{"compound": "GaN(0001), with three Cl for every four top Ga atoms", "system": "etch step *GaCl + *N + HF(g) + HF(g) → *GaCl-F + *N-H + HF(g) (HF splitting its H-F bond over GaCl and N, with a second HF as the proton's relay), N site with initial N–Ga bond lengths of 1.93, 1.94, 1.95 and 1.98 Å, cell area 1.05 nm²", "method": "r2SCAN+rVV10", "remark": "not checked against measurements; a higher saddle may lie on the way; other bonds change too; the polar slab has an unscreened field; the product isn't quite the equation's; the saddle covers only a later part of the step; the saddle covers only part of the step", "E_a,rev (from an intermediate) [eV]": 0.78}
{"compound": "dangling bond on an N atom bonded to two Si, near Si3N4/polar-GaN interfaces", "system": "2.4 Å into the amorphous Si3N4 from interface 2, the N face, (000-1), of GaN against Si3N4, total charge +1, reaction: N-H + H on an anion → bare N + H2", "method": "HISS", "remark": "one path at one site in one model; the atom ends bonded to another, not bare; not checked against measurements", "reverse activation energy [eV]": 1.26, "energy of reaction (final minus initial state) [eV]": 2.16}
{"compound": "otherwise clean Si(001)-2×1 with one Ge atom substituted at the nearest equivalent top-layer site that is not bonded to the site", "system": "reaction PH2* → PH* + H* (decomposition of an adsorbed fragment; the group's H moves to a surface Si atom that is two bonds from its site, and its P atom bonds to a surface Ge atom that is two bonds from its site) at the two atoms of one dimer (Si-PH2 and Si-H), A = 2.36 nm² per surface cell", "method": "RPBE//r2SCAN+rVV10", "remark": "r2SCAN+rVV10 missed its lab check on barriers; a bare dimer is flat rather than buckled in some state; a spin crossing wasn't calculated; its electronic state is in doubt", "reverse activation energy [eV]": 0.72}
{"compound": "hydroxylated α-quartz SiO2(0001) with 9.7 geminal silanols per nm²", "system": "etch step (*O)2Si(OH)2 + HF(g) + HF(g) → (*O)SiF(OH)2 + *OH + HF(g) (HF breaking the Si-O back bond, with a second HF as the proton's relay), surface area of 1.44 nm² per cell", "method": "r2SCAN+rVV10", "remark": "this method missed its lab check on barriers; a higher saddle may lie on the way; a lower path may exist; the saddle covers only a later part of the step; the saddle covers only part of the step", "reverse activation energy from the adsorbed products [eV]": 0.71}
{"compound": "otherwise H-terminated Si(001)-(2×1) with rebonded SB steps", "system": "reaction Ge2H6(g) → GeH3* + GeH3* (dissociative adsorption) at two neighbouring rebonded atoms at a step's foot (bare Si and bare Si), A = 4.73 nm² per surface cell", "method": "r2SCAN+rVV10", "remark": "this method missed its lab check on barriers; other bonds change too; the product isn't quite the equation's", "reverse activation energy [eV]": 1.36}
{"compound": "Si(110)/SiO2 interface", "system": "Si dangling bond (backed by three Si, a centre of the Pb family) near the interface, 0.9 Å into the Si from interface 1, total charge 0, reaction: Si• + H2O → Si-OH + H", "method": "HSE06", "remark": "one path at one site in one model; the bonds that change differ from those named; the released atom ends up bonded, not free; not checked against measurements", "reverse activation energy [eV]": 0.96}
{"compound": "an As dangling bond (backed by one Al, one Ga and one In) near the interface of Al2O3 on As-terminated In0.5Ga0.5As(001)", "system": "1.0 Å into the In0.5Ga0.5As from interface 2, the lower As-terminated (001) face of In0.5Ga0.5As against Al2O3, total charge 0, reaction: As-H + HF → As-F + H2", "method": "r2SCAN", "remark": "one path at one site in one model; an end point may not be fully relaxed; more than one step, with one saddle converged; not checked against measurements", "reverse activation energy [eV]": 0.09}
{"compound": "(0001) surface of β-Si3N4 terminated by NH2 (6.0 nm⁻²) and NH (6.0 nm⁻²)", "system": "etch step (*N)2(*NH)SiBr + HF(g) → (*N)2SiBrF···*NH2 (HF adding across the Si-N back bond (to *NH)), simulation cell of 1.50 nm²", "method": "r2SCAN+rVV10", "remark": "this method missed its lab check on barriers; a higher saddle may lie on the way; other bonds change too; the product isn't quite the equation's", "reverse activation energy [eV]": 1.68}
{"compound": "aminated (001) surface of monoclinic HfO2, with 3.8 bridging NH2 and 3.8 bridging OH per nm²", "system": "etch step *Hf + *OH + HCl(g) → *Hf-Cl + H2O(g) (HCl turning OH into H2O), surface area of 1.06 nm² per cell", "method": "r2SCAN+rVV10", "remark": "not checked against measurements; other bonds change too; the surface is metastable, as it has a lower form", "reverse activation energy from the adsorbed products [eV]": 1.20, "effective activation energy E_a,eff (largest uphill climb from any state to a later one, desorption included) [eV]": 2.23}
{"compound": "H-terminated Si(001)-(2×1) except at the reaction site", "system": "reaction SiH2Cl2(g) → SiH2Cl* + Cl* (dissociative adsorption; SiH2Cl goes to the As atom and Cl to the Si atom) at the two atoms of one dimer (bare Si and bare As), A = 2.36 nm² per surface cell", "method": "HSE06-D3(BJ)//r2SCAN+rVV10", "remark": "r2SCAN+rVV10 missed its lab check on barriers; a barrierless path may exist; a lower path may exist; its electronic state is in doubt", "reverse activation energy [eV]": 0.72}
{"compound": "O-vacancy defect near the interface of an amorphous Al2O3 film on amorphous In3GaZn2O8", "system": "2.1 Å into the amorphous Al2O3 from interface 2, total charge +1, reaction: H in the O vacancy → the vacancy + H on a nearby anion", "method": "HSE06", "remark": "one path at one site in one model; the products have a lower arrangement; not checked against measurements", "reverse activation energy [eV]": 0.53, "energy of reaction (final minus initial state) [eV]": 2.37}
{"compound": "near-interface Si dangling bond with three O neighbours in SiO2 on the polar 4H-SiC surfaces", "system": "4.6 Å into the amorphous SiO2 from interface 1, the Si face, (0001), of 4H-SiC against SiO2, total charge 0, reaction: Si-H + NH3 → Si-NH2 + H2", "method": "RPBE", "remark": "one path at one site in one model; an end point may not be fully relaxed; not checked against measurements", "reverse activation energy [eV]": 2.33}
{"compound": "Si(001)/Si2N2O interface", "system": "Si dangling bond (backed by three Si, a centre of the Pb family) near the interface, 0.8 Å into the Si from interface 1, total charge +1, reaction: Si-H → bare Si + H in a nearby bond", "method": "HISS", "remark": "one path at one site in one model; the same calculation in HSE06 missed its lab check", "reverse activation energy [eV]": 0.98}
{"compound": "H-covered AlN(0001)", "system": "reaction Ga(CH3)3(g) + H* → Ga(CH3)2* + CH4(g) (exchange with a surface group; the molecule's C atom bonds to the surface group's H atom, and the rest of the molecule stays on the surface) at a surface Al atom, H on three top atoms in four, 1.00 nm² cell", "method": "HSE06-D3(BJ)//r2SCAN+rVV10", "remark": "not checked against measurements; other bonds change too; the product isn't quite the equation's", "reverse activation energy from the adsorbed products [eV]": 1.38}
{"compound": "otherwise H-covered Si(001)-2×1", "system": "reaction SiHCl3(g) → SiHCl2* + Cl* (dissociative adsorption; SiHCl2 goes to the P atom and Cl to the Si atom) at the two atoms of one dimer (bare Si and bare P), 2.36 nm² cell", "method": "HSE06-D3(BJ)//r2SCAN+rVV10", "remark": "r2SCAN+rVV10 missed its lab check on barriers; its electronic state is in doubt; the saddle covers only part of the step", "reverse activation energy [eV]": 0.98}
{"compound": "clean MgO(100) surface", "system": "etch step Br2(g) → Br (on 1 Mg) + Br (on 1 O) (Br2 breaking its Br-Br bond), simulation cell of 1.41 nm²", "method": "r2SCAN+rVV10", "remark": "not checked against measurements; the product is barely a minimum", "reverse activation energy [eV]": 0.02}
{"compound": "an O vacancy near the interface of amorphous Al2O3 on amorphous InGaZnO4", "system": "5.1 Å into the amorphous Al2O3 from interface 2, total charge +2, reaction: H in the O vacancy + H on a nearby anion → the vacancy + H2", "method": "r2SCAN", "remark": "one path at one site in one model; the products have a lower arrangement; not checked against measurements", "reverse activation energy [eV]": 0.10, "energy of reaction (final minus initial state) [eV]": 0.88}
{"compound": "Si dangling bond back-bonded to two Si and one O near the interface of the HfO2/SiO2/Si(001) stack", "system": "0.5 Å into the Si from interface 4, the lower (001) face of Si against SiO2, total charge 0, reaction: among the atoms of Si-H + HF, a step that breaks Si-H, O-H and Hf-F and forms Si-F, Hf-H and H-H", "method": "r2SCAN+rVV10", "remark": "one path at one site in one model; a more direct path may be much lower; not checked against measurements", "reverse activation energy [eV]": 2.62}
{"compound": "oxygen vacancy near the a-SiO2/a-InGaZnO4 interface (model 2)", "system": "3.4 Å into the amorphous InGaZnO4 from interface 2, total charge +2, reaction: H in the O vacancy + H on a nearby anion → the vacancy + H2", "method": "r2SCAN", "remark": "one path at one site in one model; the end is hardly a minimum; the products have a lower arrangement; not checked against measurements", "reverse activation energy [eV]": 0.00, "energy of reaction (final minus initial state) [eV]": 1.58}
{"compound": "threefold-coordinated Ga atom with one dangling bond and three N neighbours, near the interface between Si3N4 and the polar faces of Al0.25Ga0.75N", "system": "0.6 Å into the Al0.25Ga0.75N from interface 1, the metal face, (0001), of Al0.25Ga0.75N against Si3N4, total charge 0, reaction: Ga-H + HF → Ga-F + H2", "method": "r2SCAN", "remark": "one path at one site in one model; the bonds that change differ from those named; a doubtful saddle; no saddle lies above both ends; not checked against measurements", "reverse activation energy [eV]": 2.52}
{"compound": "Re(0001) with 5.7 Cl/nm² on the terrace", "system": "etch step *ReCl4 + *Cl → ReCl5(g) (the Re is an adatom, and takes Cl from the terrace), surface area of 1.05 nm² per cell", "method": "RPBE//r2SCAN+rVV10", "remark": "not checked against measurements; a structure isn't fully relaxed; the saddle may be that of another motion", "reverse activation energy from the adsorbed products [eV]": 0.25}
{"compound": "germanium dangling bond with two Si back-bonds and one Ge back-bond near the SiO2/Si0.5Ge0.5(001) interface, Si0.5Ge0.5 relaxed", "system": "0.9 Å into the Si0.5Ge0.5 from interface 1, total charge 0, reaction: Ge• + H2O → Ge-OH + H", "method": "r2SCAN+rVV10", "remark": "one path at one site in one model; the released atom ends up bonded, not free; the products have a lower arrangement; not checked against measurements", "reverse activation energy [eV]": 0.43, "energy of reaction (final minus initial state) [eV]": 0.49}
{"compound": "an O vacancy near the interface of amorphous HfO2 on amorphous InGaZnO4", "system": "0.1 Å into the amorphous InGaZnO4 from interface 2, total charge 0, reaction: the O vacancy + H2 → 2 H on its cations", "method": "r2SCAN", "remark": "one path at one site in one model; not checked against measurements", "reverse activation energy [eV]": 0.41}
{"compound": "hydroxylated hexagonal La2O3(0001), with 10.0 OH per nm²", "system": "etch step *La + *OH + HBr(g) → *La-Br + H2O(g) (HBr turning OH into H2O), 1.20 nm² cell", "method": "r2SCAN+rVV10", "remark": "not checked against measurements; a higher saddle may lie on the way; a lower path may exist; the saddle covers only a later part of the step; the saddle covers only part of the step; the saddle may be that of another motion; the surface has many forms, and lower ones may exist; the surface is metastable, as it has a lower form", "reverse activation energy from the adsorbed products [eV]": 0.16}